Simulation summary

Within DFT (LDA), ordered Cd0.5Zn0.5Te0.75Se0.25 (space group R3m) is found to have an average volume per atom of 29 Å^3/atom.

A two-dimensional structure of GaTeCl was studied in DFT (r2SCAN), where its a equals 4.115 Å, its lattice parameter b equals 5.889 Å and its distance between the outermost atomic planes equals 5.251 Å.

the half-Heusler TiPtGe(110) surface (slab thickness = 6.3 Å) was studied in DFT-PBE (remark: doubtful: it includes the strain energy of another functional's geometry), where its specific surface energy equals 1.9 J/m2.

Within MACE-MPA-0+D3(BJ) (machine-learned potential), ordered Hf0.125Zr0.125Ti0.75O2 (space group P1) is found to have a B0 of 164 GPa.